First-principles data

1. NbW₂S₄Se₂ (Cm): PBE+D3(BJ) atomic volume 18.4 A^3/atom
2. ordered Cd₀.₅Zn₀.₅Se₀.₅Te₀.₅ (R3m): PET-OMat-S (machine-learned potential) heat of formation -0.50 eV atom⁻¹
3. δ-TiH₂, neutral Ti vacancy (V_Ti), 48-atom cell, Ti-rich: SevenNet-l3i5 (machine-learned potential) formation enthalpy 1.91 eV
4. LiAgCo2O4 (C2/m): PBEsol average electron effective mass 0.90 m_0